Computed values

initially bare monoclinic HfO2(-111), then modified (added HBr: 0.8 per nm²), recoil ejection of H from the surface, kick along the outward normal to the H atom, which has 1 H-O bond to the surface and lies 0.39 Å below the highest atom, 1.31 nm² cell at 0 K, one trajectory after a recoil of 5.704 eV
functional: r²SCAN molecular dynamics
height gained by the hydrogen atom after 1.74 fs: 0.53 angstrom
height gained by the hydrogen atom after 4.18 fs: 1.03 angstrom
height gained by the hydrogen atom after 9.28 fs: 1.52 angstrom
height gained by the hydrogen atom after 18.51 fs: 2.04 angstrom